[r²SCAN] ordered BiSeI0.25Br0.75 (Pm, monoclinic): ρ = 6.420 g cm⁻³, average distance from each atom to its closest neighbor = 2.851 Å, unit-cell parameter a = 8.470 Å, unit cell dimension b = 4.163 Å, unit-cell parameter c = 11.14 Å, angle between the a and c axes of the conventional cell = 90.87 °
[PBEsol] Ga3As2Sb(010) (Imm2, orthorhombic), thickness t = 12.3 Å: VBM depth below vacuum = 4.5 eV
[PBEsol] TiNbS4 (Cmmm), (100) surface, 12.5 Å film: work function = 5.3 eV
[B3LYP] ordered AlAs0.5P0.25Sb0.25 (Pm, monoclinic) (remark: doubtful: it includes the strain energy of another functional's geometry): ΔE_mix vs. Amm2 Al4As3Sb and Amm2 Al4P3Sb = 3.687 meV atom⁻¹